Computed values

crystal, symmetry, system, theory, remark, electron affinity χ [eV], experiment
Mo2TeS3, -, sheet, PBE, -, 3.95, -
GeN4Si2(010), P2_1/m, 7.4 Å thin film, PBE+D3, -, 4.68, -
BiCuS2(100), Pnma, 15.4 Å thin film, PBEsol+D3, -, 4.26, -
chalcopyrite CuGaS2, I-42d, "(110) surface, 3.8 Å film", PBEsol, -, 3.55, -
Bi3SbTe6, Cm, "sheet, 1 layer", LDA, -, 4.71, -
zincblende MgSe(110), -, 12.6 Å thin film, PBEsol, -, 3.61, -
wurtzite AlAs(10-10), P6_3mc, 6.9 Å thin film, HSE06@PBE, -, 3.52, AlAs (F-43m): electron affinity = 3.5 eV (approximate value)
MoO2, -, sheet, HSE06, -, 5.76, -
Cd2Hg2SeTe3, P3m1, "(11-20) surface, 9.1 Å film", AM05, -, 3.96, -
CdMgS5Zn3(11-20), R3m, 5.8 Å thin film, r2SCAN, -, 3.17, -
ordered SnS0.5Se0.5, Pmc2_1, "sheet, 2L", HSE06@PBE, doubtful, 3.37, -
beta-Si3N4, P63/m, "(0001) surface, 5.9 Å film", r2SCAN+D3(BJ), -, 3.70, Si3N4 (amorphous): electron affinity = 2.1 eV
ordered In0.5Ga0.5S, -, "neutral V_In defect in a sheet, supercell of 36 atoms", r2SCAN+D4, doubtful, 6.39, -
VSnO4, Cmmm, "(100) surface, 13.0 Å film", vdW-DF-C09, -, 6.37, -
F8SnTi, Cmmm, "sheet, 1-layer-thick film", PBE+D3(BJ), -, 6.81, -
Ga3STe2, -, sheet, HSE06@PBE, -, 3.48, -
HfSiTe4(110), Cmc2_1, 7.6 Å thin film, HSE06, -, 4.18, -
Janus SnSSe, P3m1, "sheet, 2 layers", LDA, doubtful, 5.29, -
sinoite (N2OSi2), -, "(110)-oriented surface, 9.4 Å thin film", HSE06@PBE, -, 2.60, -
HfNi2Sn2Zr(11-20), R3m, 4.3 Å thin film, PBE, -, 3.82, -
ordered ZnS0.5Se0.5(11-20), R3m, 3.9 Å thin film, PBEsol, -, 3.30, -
Ge4SeS3, -, sheet, MS2, -, 3.33, -
CuPt-ordered In0.5Ga0.5P(11-20), -, 6.1 Å thin film, PBEsol+D3(BJ), -, 4.79, -
ordered RbCl0.5Br0.5(110), P4/mmm, 5.8 Å thin film, r2SCAN, -, 1.01, -